Calculated properties

| compound | space group | functional | quadrupole coupling size (Au) [MHz] | highest NQR line (Au) [MHz] |
|---|---|---|---|---|
| Au1 Bi2 La1 | I4/mmm, No. 139 | r2SCAN+rVV10 | 48.9 | 24.4 |